Simulation summary

| Compound | Case | Theory | Remark | Result |
|---|---|---|---|---|
| gallium nitride | Ar interstitial, with the pure elements as reservoirs | HSE06 | a lower state may be missing; not checked against measurements | formation energy with Fermi level in mid gap 10.08 eV; most stable charge with Fermi level in mid gap 0.00 e; formation energy with Fermi level at valence band top (charge +2) 8.00 eV; formation energy with Fermi level at valence band top (charge +1) 8.72 eV; formation energy with Fermi level at valence band top (charge 0) 10.08 eV |
| germanium | Li interstitial, with the pure elements as reservoirs | HSE06 | an unsure finite-size correction; a lower state may be missing; not checked against measurements | formation energy with Fermi level in mid gap 0.03 eV; most stable charge with Fermi level in mid gap 1 e; formation energy with Fermi level at valence band top (charge +1) -0.35 eV |